Task: estimate the DFT (r2SCAN) result for the (105) surface of Mo2N [I41/amd].
Answer: surface energy γ 2.42 J/m2

Task: estimate the DFT (r2SCAN) result for Au2GaGe3As [Pmma].
Answer: net magnetic moment μ 0.00 μB/atom

Task: estimate the DFT (r2SCAN) result for a tetragonal Ni5AlSi(112) slab [P4/mmm, #123].
Answer: surface energy γ 2.09 J/m2

Q: What does DFT (r2SCAN) give for trigonal Hf2TaC3 [P-3m1, #164]?
A: The calculated band-gap energy is 0.00 eV.

Task: estimate the DFT (r2SCAN) result for a tetragonal SrHfN2(001) slab [P4/nmm, #129].
Answer: surface energy γ 0.92 J/m2

Q: What does DFT (r2SCAN) give for Pd3Se8 [P1]?
A: The formation energy is -0.26 eV atom⁻¹.

Q: What does DFT (r2SCAN) give for trigonal CaMn2GaSiTe6 [P31c, #159]?
A: The net magnetic moment μ is 0.82 μB/atom.

Q: What does hybrid DFT (HSE06) give for triclinic Sr3Cu2Mo4O16 [P-1, #2]?
A: The atomic volume is 14.5 A^3/atom.

Task: estimate the hybrid DFT (HSE06) result for monoclinic BaMg3Ga2Ge2O10Cl2 [C2, #5].
Answer: net magnetic moment μ 0.00 μB/atom

Task: estimate the DFT (r2SCAN) result for monoclinic FePd [P2/m, #10].
Answer: incompressibility 175 GPa

Q: What does hybrid DFT (HSE06) give for Sr4SiTeSe [I212121]?
A: The calculated minimum direct band gap is 1.36 eV.

Task: estimate the r²SCAN+rVV10 result for a rhombohedral AuInO2(01-12) slab [R-3m, #166].
Answer: surface energy γ 0.98 J/m2